Formula & Theory & Transition-state C–C bond length for the bond being broken [angstrom] & Transition-state imaginary-mode wavenumber with immobile slab atoms, sign dropped [cm^-1] & net adsorbate charge at the transition state from Bader analysis [e] & ZPVE correction to the forward barrier height [eV] \\
\hline
CH3NC(C)O(ads) → CH3NCO(ads) + C(ads) on Ru(10-11) & rev-vdW-DF2 & 1.85 & 466 & -1.11 & -0.05 \\